{"compound": "white tin (Sn)", "system": "at p = 4 GPa", "method": "DFT-PBE", "bulk resistivity × MFP, basal plane [10⁻¹⁶ Ω m²]": 7.755, "out-of-plane (c-axis) ρλ product [10⁻¹⁶ Ω m²]": 9.070}